{"compound": "monolayer antimonene on Au(110)", "method": "r²SCAN+rVV10 with HSE06 band edges", "remark": "this method failed a lab check: a barrier's change between two contacts, against spectra", "electron injection barrier [eV]": 0.751, "hole injection barrier [eV]": 0.718}
{"compound": "Fm-3m Au(110) contact on Cc Cu2SiS3(010)", "method": "r²SCAN+rVV10 with HSE06 band edges", "remark": "this method failed a lab check: a barrier's change between two metals on one substrate", "electron injection barrier [eV]": 1.55, "hole injection barrier [eV]": 0.960}
{"compound": "Fm-3m HfN(100) contact on Cmmm CdUO4(010)", "method": "r²SCAN+rVV10 with HSE06 band edges", "remark": "this method failed a lab check: a barrier's change between two metals on one substrate", "electron injection barrier [eV]": 0.602, "hole injection barrier [eV]": 2.90}
{"compound": "P21/m MoTe2(001) on Pca21 HfO2(110)", "method": "r²SCAN+rVV10 with HSE06 band edges", "remark": "this method failed a lab check: a barrier's change between two metals on one substrate", "electron injection barrier [eV]": 3.72, "hole injection barrier [eV]": 2.32}
{"compound": "Lu/AlAs(110) stack", "method": "r²SCAN with HSE06 band edges", "remark": "this method failed a lab check: a barrier's change between two contacts on one III–V crystal; this method failed a lab check: a barrier's change between two nitrides or other such compounds on Si or Ge", "electron injection barrier [eV]": 0.549, "hole injection barrier [eV]": 1.44}
{"compound": "Hf-terminated SrHfO3(010) (orthorhombic perovskite type)/TiN(001) interface", "method": "r²SCAN+rVV10 with HSE06 band edges", "electron injection barrier [eV]": 1.56}
{"compound": "Pnnm PtGe2(101) on Fm-3m KCl(100)", "method": "r²SCAN+rVV10 with HSE06 band edges", "remark": "this method failed a lab check: a barrier's change between two metals on one substrate", "electron injection barrier [eV]": 2.48, "hole injection barrier [eV]": 4.12}
{"compound": "P63/mmc Zr(0001) contact on Fm-3m Li2O(111), lattice match 2", "method": "r²SCAN+rVV10 with HSE06 band edges", "remark": "this method failed a lab check: a barrier's change between two metals on one substrate", "electron injection barrier [eV]": 3.80, "hole injection barrier [eV]": 2.87}
{"compound": "Fm-3m Al(100) contact on F-43m ScNiBi(100)", "method": "r²SCAN+rVV10 with HSE06 band edges", "remark": "this method failed a lab check: a barrier's change between two metals on one substrate", "electron injection barrier [eV]": 0.209, "hole injection barrier [eV]": -0.00471}
{"compound": "CaSnO3(001) (orthorhombic perovskite type)/Bi(0001) interface", "method": "r²SCAN+rVV10 with HSE06 band edges", "electron injection barrier [eV]": 0.810}
{"compound": "P63/mcm Ta5N6(10-10) on I41/a CaWO4(001)", "method": "r²SCAN+rVV10 with HSE06 band edges", "remark": "this method failed a lab check: a barrier's change between two metals on one substrate", "electron injection barrier [eV]": 0.877, "hole injection barrier [eV]": 4.70}
{"compound": "Cmcm SrSn(010) contact on F-43m InSb(110)", "method": "r²SCAN+rVV10 with HSE06 band edges", "remark": "this method failed a lab check: a barrier's change between two metals on one substrate", "electron injection barrier [eV]": -0.0639, "hole injection barrier [eV]": 0.153}
{"compound": "P-6m2 NbN(10-10) contact on F-43m GaSb(110)", "method": "r²SCAN+rVV10 with HSE06 band edges", "remark": "this method failed a lab check: a barrier's change between two metals on one substrate", "electron injection barrier [eV]": 0.181, "hole injection barrier [eV]": 0.433}
{"compound": "Pm-3m TaIr3(110) contact on Pnma GdScO3(100)", "method": "r²SCAN+rVV10 with HSE06 band edges", "remark": "this method failed a lab check: a barrier's change between two metals on one substrate; 4f levels left out", "electron injection barrier [eV]": 2.64, "hole injection barrier [eV]": 3.64}
{"compound": "Tm/Cd2SeTe(110) stack", "method": "r²SCAN with HSE06 band edges", "remark": "this method failed a lab check: a barrier's change between two contacts on one III–V crystal; this method failed a lab check: a barrier's change between two nitrides or other such compounds on Si or Ge; 4f levels left out", "electron injection barrier [eV]": -0.125, "hole injection barrier [eV]": 1.22}
{"compound": "HfO2(001) (tetragonal zirconia structure)/Cu(111) interface", "method": "r²SCAN+rVV10 with HSE06 band edges", "electron injection barrier [eV]": 1.75}